Computed values

AMSET without the carriers' screening of phonons (r2SCAN's bands fitted to HSE06's, with spin-orbit coupling) predicts that tin(II) telluride (SnTe) [Pnma, #62] (temperature: 600, bands: hse06, carriers: electrons, doping: 19) has an inverse electron lifetime due to polar phonons in the impurity-free crystal at 600 K of 58.8 per ps and a Seebeck coefficient calculated with AMSET at 600 K and an electron concentration of 10¹⁹ cm⁻³ of -284 μV K⁻¹. AMSET without the carriers' screening of phonons (r2SCAN's bands fitted to HSE06's, with spin-orbit coupling) gives IrRhS<sub>3</sub> [R-3, #148] (temperature: 600, bands: hse06, carriers: electrons, doping: 19) an inverse electron lifetime due to polar phonons in the impurity-free crystal at 600 K of 12.0 per ps and a Seebeck coefficient calculated with AMSET at 600 K and an electron concentration of 10¹⁹ cm⁻³ of -584 μV K⁻¹. AMSET without the carriers' screening of phonons (r2SCAN's bands fitted to HSE06's, with spin-orbit coupling) gives ordered Hg<sub>0.25</sub>Zn<sub>0.75</sub>Sb<sub>2</sub> [P2<sub>1</sub>, #4] (temperature: 600, bands: hse06, carriers: electrons, doping: 19) an inverse electron lifetime due to polar phonons in the impurity-free crystal at 600 K of 20.6 per ps and a Seebeck coefficient calculated with AMSET at 600 K and an electron concentration of 10¹⁹ cm⁻³ of -381 μV K⁻¹. r2SCAN meta-GGA gives ZnSb<sub>2</sub> [P4<sub>1</sub>2<sub>1</sub>2, #92] (temperature: 600, carriers: electrons, doping: 19) an inverse electron lifetime due to polar phonons in the impurity-free crystal at 600 K of 13.2 per ps, an electron DP constant of 1.6 eV and an AMSET input high-frequency relative permittivity of 12.9. AMSET without the carriers' screening of phonons (r2SCAN's bands fitted to HSE06's, with spin-orbit coupling) gives Tl<sub>2</sub>SiTe<sub>3</sub> [Pnma, #62] (temperature: 600, bands: hse06, carriers: electrons, doping: 19) an inverse electron lifetime due to polar phonons in the impurity-free crystal at 600 K of 127.2 per ps and a Seebeck coefficient calculated with AMSET at 600 K and an electron concentration of 10¹⁹ cm⁻³ of -288 μV K⁻¹. AMSET without the carriers' screening of phonons (r2SCAN's bands fitted to HSE06's, with spin-orbit coupling) gives CdZnSb4 [P41] (temperature: 600, bands: hse06, carriers: electrons, doping: 19) an inverse electron lifetime due to polar phonons in the impurity-free crystal at 600 K of 14.0 per ps and a Seebeck coefficient calculated with AMSET at 600 K and an electron concentration of 10¹⁹ cm⁻³ of -325 μV K⁻¹. r2SCAN meta-GGA gives Sn<sub>3</sub>TeSe<sub>2</sub> [Pnma, #62] (temperature: 600, carriers: electrons, doping: 19) an inverse electron lifetime due to polar phonons in the impurity-free crystal at 600 K of 81.8 per ps, an electron DP constant of 3.1 eV and an AMSET input high-frequency relative permittivity of 16.7. AMSET without the carriers' screening of phonons (r2SCAN's bands fitted to HSE06's, with spin-orbit coupling) predicts that Sn<sub>2</sub>K<sub>4</sub>Sb<sub>2</sub>BrCl [R3m, #160] (temperature: 600, bands: hse06, carriers: electrons, doping: 19) has an inverse electron lifetime due to polar phonons in the impurity-free crystal at 600 K of 95.2 per ps and a Seebeck coefficient calculated with AMSET at 600 K and an electron concentration of 10¹⁹ cm⁻³ of -310 μV K⁻¹. AMSET without the carriers' screening of phonons (r2SCAN's bands fitted to HSE06's, with spin-orbit coupling) predicts that AuCdCuSiTe<sub>4</sub> [I-4, #82] (temperature: 600, bands: hse06, carriers: electrons, doping: 19) has an inverse electron lifetime due to polar phonons in the impurity-free crystal at 600 K of 32.3 per ps and a Seebeck coefficient calculated with AMSET at 600 K and an electron concentration of 10¹⁹ cm⁻³ of -243 μV K⁻¹. AMSET without the carriers' screening of phonons (r2SCAN's bands fitted to HSE06's, with spin-orbit coupling) predicts that ZnCdAs<sub>2</sub>P<sub>2</sub> [C222<sub>1</sub>, #20] (temperature: 600, bands: hse06, carriers: electrons, doping: 19) has an inverse electron lifetime due to polar phonons in the impurity-free crystal at 600 K of 64.2 per ps and a Seebeck coefficient calculated with AMSET at 600 K and an electron concentration of 10¹⁹ cm⁻³ of -311 μV K⁻¹. AMSET without the carriers' screening of phonons (r2SCAN's bands fitted to HSE06's, with spin-orbit coupling) predicts that Li<sub>3</sub>GeSb<sub>3</sub>Te<sub>7</sub> [R3, #146] (temperature: 600, bands: hse06, carriers: electrons, doping: 19) has an inverse electron lifetime due to polar phonons in the impurity-free crystal at 600 K of 126.5 per ps and a Seebeck coefficient calculated with AMSET at 600 K and an electron concentration of 10¹⁹ cm⁻³ of -425 μV K⁻¹. r2SCAN meta-GGA predicts that palladium bromide (PdBr<sub>2</sub>) [Pnnm, #58] (temperature: 600, carriers: electrons, doping: 19) has an inverse electron lifetime due to polar phonons in the impurity-free crystal at 600 K of 135.9 per ps, an electron DP constant of 0.5 eV, an AMSET input high-frequency relative permittivity of 6.4, an ε<sub>s</sub> (AMSET input) of 7.2, an effective polar phonon energy of 12 meV and a P-wave modulus M as provided to AMSET of 19 GPa.